Simulation summary

Q: What does PBEsol give for PdRuSc2 [No. 123] (remark: without LO-TO splitting)?
A: The highest phonon wavenumber at q = 0 (without LO–TO splitting) is 325 cm-1.